Formula & Method & Remark & Result & experiment \\
\hline
TiN(001) in contact with ZnO(10$\bar{1}$0) & r2SCAN+rVV10 with HSE06 band edges & - & n-type Schottky barrier -0.588 eV & - \\
Sb(0001) [R$\bar{3}$m]/AlN(11$\bar{2}$0) [P6$_{3}$mc] stack & r2SCAN+rVV10 with HSE06 band edges & this method failed a lab check: a barrier's change between two metals on one substrate & n-type Schottky barrier 3.18 eV; p-type Schottky barrier 2.46 eV & - \\
NiSb$_{2}$(101) [Pnnm]/TeO$_{3}$(12$\bar{3}$2) [R$\bar{3}$c] stack & r2SCAN+rVV10 with HSE06 band edges & this method failed a lab check: a barrier's change between two metals on one substrate & n-type Schottky barrier -0.157 eV; p-type Schottky barrier 3.30 eV & - \\
WC(10$\bar{1}$0) [P$\bar{6}$m2]/CuAlO$_{2}$(01$\bar{1}$2) [R$\bar{3}$m] stack & r2SCAN+rVV10 with HSE06 band edges & this method failed a lab check: a barrier's change between two metals on one substrate & n-type Schottky barrier 2.32 eV; p-type Schottky barrier 1.18 eV & - \\
AlGaSb$_{2}$(110) covered by Eu & r2SCAN with HSE06 band edges & this method failed a lab check: a barrier's change between two contacts on one III–V crystal; this method failed a lab check: a barrier's change between two nitrides or other such compounds on Si or Ge & n-type Schottky barrier 0.261 eV; p-type Schottky barrier 0.587 eV & - \\
Rh(111)/WSi$_{2}$N$_{4}$ monolayer contact & r2SCAN+rVV10 with HSE06 band edges & this method failed a lab check: a barrier's change between two contacts, against spectra & n-type Schottky barrier 1.37 eV; p-type Schottky barrier 1.32 eV & - \\
Cd(0001)/PtTe$_{2}$ monolayer contact & r2SCAN+rVV10 with HSE06 band edges & this method failed a lab check: a barrier's change between two contacts, against spectra & n-type Schottky barrier 0.554 eV; p-type Schottky barrier 0.0970 eV & - \\
Ti on ZnS(110) & r2SCAN with HSE06 band edges & this method failed a lab check: a barrier's change between two contacts on one III–V crystal; this method failed a lab check: a barrier's change between two nitrides or other such compounds on Si or Ge & n-type Schottky barrier 0.605 eV; p-type Schottky barrier 2.75 eV & Ti on ZnS: Schottky barrier for electrons 1.1 eV (300 K, vacuum cleaved, photoresponse) \\
P6/mmm LaGa2(0001) on P63mc BeO(10-10) & r2SCAN+rVV10 with HSE06 band edges & this method failed a lab check: a barrier's change between two metals on one substrate & n-type Schottky barrier 3.86 eV; p-type Schottky barrier 5.74 eV & - \\
P6/mmm NdGa2(10-11) on F-43m NbFeSb(110) & r2SCAN+rVV10 with HSE06 band edges & this method failed a lab check: a barrier's change between two metals on one substrate; 4f levels left out & n-type Schottky barrier 0.704 eV; p-type Schottky barrier 0.552 eV & - \\
Mg(0001)/SnSe monolayer contact & r2SCAN+rVV10 with HSE06 band edges & this method failed a lab check: a barrier's change between two contacts, against spectra & n-type Schottky barrier 0.465 eV; p-type Schottky barrier 1.08 eV & - \\
W(110) in contact with Zr-terminated CaZrO$_{3}$(010) & r2SCAN+rVV10 with HSE06 band edges & - & n-type Schottky barrier 1.94 eV & - \\
TaN(100) [Fm$\bar{3}$m]/SrSe(100) [Fm$\bar{3}$m] stack & r2SCAN+rVV10 with HSE06 band edges & this method failed a lab check: a barrier's change between two metals on one substrate & n-type Schottky barrier 0.435 eV; p-type Schottky barrier 2.50 eV & - \\
Ge(110) covered by Ba & r2SCAN with HSE06 band edges & - & n-type Schottky barrier 0.597 eV; p-type Schottky barrier 0.0554 eV & - \\
Fm-3m Co2MnSn(100) on Fm-3m CaSe(100) & r2SCAN+rVV10 with HSE06 band edges & this method failed a lab check: a barrier's change between two metals on one substrate & n-type Schottky barrier 0.699 eV; p-type Schottky barrier 2.15 eV & - \\
Tl(0001)/GeS monolayer contact & r2SCAN+rVV10 with HSE06 band edges & this method failed a lab check: a barrier's change between two contacts, against spectra & n-type Schottky barrier 0.685 eV; p-type Schottky barrier 1.71 eV & - \\
YGa$_{2}$(10$\bar{1}$1) [P6/mmm]/KTaO$_{3}$(110) [Pm$\bar{3}$m] stack & r2SCAN+rVV10 with HSE06 band edges & this method failed a lab check: a barrier's change between two metals on one substrate & n-type Schottky barrier -0.191 eV; p-type Schottky barrier 3.62 eV & - \\
TaNi$_{3}$(010) [Pmmn]/AlSb(110) [F$\bar{4}$3m] stack & r2SCAN+rVV10 with HSE06 band edges & this method failed a lab check: a barrier's change between two metals on one substrate & n-type Schottky barrier 1.07 eV; p-type Schottky barrier 0.488 eV & - \\
ZrTe$_{3}$(001) [P2$_{1}$/m]/MgBr$_{2}$(0001) [P$\bar{3}$m1] stack & r2SCAN+rVV10 with HSE06 band edges & this method failed a lab check: a barrier's change between two metals on one substrate & n-type Schottky barrier 2.58 eV; p-type Schottky barrier 2.88 eV & - \\
ErSb(100) [Fm$\bar{3}$m]/In$_{4}$Se$_{3}$(010) [Pnnm] stack & r2SCAN+rVV10 with HSE06 band edges & this method failed a lab check: a barrier's change between two metals on one substrate; 4f levels left out & n-type Schottky barrier 0.152 eV; p-type Schottky barrier 0.471 eV & - \\
Ga$_{2}$AsSb(110) covered by Co & r2SCAN with HSE06 band edges & this method failed a lab check: a barrier's change between two contacts on one III–V crystal; this method failed a lab check: a barrier's change between two nitrides or other such compounds on Si or Ge & n-type Schottky barrier 0.129 eV; p-type Schottky barrier 0.283 eV & - \\
Cu(100) [Fm$\bar{3}$m]/SrZrO$_{3}$(010) [Pnma] stack & r2SCAN+rVV10 with HSE06 band edges & this method failed a lab check: a barrier's change between two metals on one substrate & n-type Schottky barrier 1.69 eV; p-type Schottky barrier 3.62 eV & - \\
W(110) [Pm$\bar{3}$n]/Sr$_{2}$Ta$_{2}$O$_{7}$(010) [Cmcm] stack & r2SCAN+rVV10 with HSE06 band edges & this method failed a lab check: a barrier's change between two metals on one substrate & n-type Schottky barrier 0.0195 eV; p-type Schottky barrier 4.34 eV & - \\
W(110) on HfO2(101) (tetragonal zirconia structure) & r2SCAN+rVV10 with HSE06 band edges & - & n-type Schottky barrier 2.11 eV & - \\
Ir(111) in contact with Zr-terminated CaZrO$_{3}$(010) & r2SCAN+rVV10 with HSE06 band edges & - & n-type Schottky barrier 2.84 eV & - \\
Pt(001) on LaInO3(001) (orthorhombic perovskite structure) & r2SCAN+rVV10 with HSE06 band edges & - & n-type Schottky barrier 2.14 eV & - \\
Au(001) on Sr-ended SrHfO3(010) (orthorhombic perovskite structure) & r2SCAN+rVV10 with HSE06 band edges & - & n-type Schottky barrier 3.40 eV & - \\
P63/mmc Lu(0001) on R-3c Al2O3(0001) & r2SCAN+rVV10 with HSE06 band edges & this method failed a lab check: a barrier's change between two metals on one substrate & n-type Schottky barrier 2.94 eV; p-type Schottky barrier 5.25 eV & - \\
LaRh(010) [Cmcm]/LiF(100) [Fm$\bar{3}$m] stack & r2SCAN+rVV10 with HSE06 band edges & this method failed a lab check: a barrier's change between two metals on one substrate & n-type Schottky barrier 4.21 eV; p-type Schottky barrier 7.64 eV & - \\
Si(110) covered by Ir & r2SCAN with HSE06 band edges & - & n-type Schottky barrier 0.617 eV; p-type Schottky barrier 0.502 eV & Ir on Si: Schottky barrier for electrons 0.77 eV (300 K, n-type), Schottky barrier for holes 0.25 eV ((001) face, laterally homogeneous, image-force corrected, I/V) \\
P63/mmc Ti(0001) on Pnma PbBr2(001) & r2SCAN+rVV10 with HSE06 band edges & this method failed a lab check: a barrier's change between two metals on one substrate & n-type Schottky barrier 0.577 eV; p-type Schottky barrier 2.94 eV & - \\
TaSi$_{2}$(0001) [P6$_{4}$22]/GaF$_{3}$(0001) [R$\bar{3}$c] stack & r2SCAN+rVV10 with HSE06 band edges & this method failed a lab check: a barrier's change between two metals on one substrate & n-type Schottky barrier 1.88 eV; p-type Schottky barrier 5.88 eV & - \\